First-principles data

Formula  Space group  Case  Functional  Remark  Anisotropic component (A∥ − A_iso)/2 of the ⁹¹Zr hyperfine tensor [MHz]
HfZrO4  Pc  complex of an aluminum dopant on a hafnium site and a nitrogen dopant on an oxygen site (Al_Hf–N_O), polar orthorhombic phase, Hf and Zr in alternate (001) planes, charge +3, spin 1/2, on the O site with 2 Hf and 1 Zr at a mean 2.11 Å, about C1 symmetry, nucleus: Zr with 7 O at 2.09 to 2.28 Å, 3.19 Å from the atom with the most spin  HSE06 hybrid DFT  the isotropic part lacks core polarization  -1.57
monoclinic ZrO2  P2_1/c  complex of a nitrogen dopant on an oxygen site and a titanium dopant on a zirconium site (N_O–Ti_Zr), charge +2, spin 1/2, on the O site with 3 Zr at a mean 2.09 Å, about C1 symmetry, nucleus: Zr with 7 O at 2.07 to 2.28 Å, 3.12 Å from the atom with the most spin  r2SCAN on HSE06 geometries  hardly checked against measurements for such a metal; the isotropic part lacks core polarization; in a test radical the isotropic part was over 25% off the all-electron value  -1.94